* Ru2LaBaGe2 [#99], neutral Ge vacancy (V_Ge) (site 2 of 2), 24-atom simulation cell, with respect to the elemental phases: HSE06 (remark: doubtful: it includes the strain energy of another functional's geometry) E_form 3.66 eV